{"compound": "spinel CdCr2O4", "space_group": "Fd-3m", "system": "NM calculation", "method": "DFT-PBEsol", "cell length a [Å]": 8.475, "density [g/cm3]": 6.119, "average nearest-neighbour interatomic distance [Å]": 1.989, "expt.": "CdCr2O4 (Fd-3m): density = 5790 kg/m³; CdCr2O4 (spinel, Fd-3m): a = 8.596 Å"}
{"compound": "CoCu2Al", "space_group": "R3m", "method": "DFT-PBE", "cell length a [Å]": 2.646, "cell parameter along the c axis [Å]": 24.49, "density [g/cm3]": 7.144, "average nearest-neighbour interatomic distance [Å]": 2.516}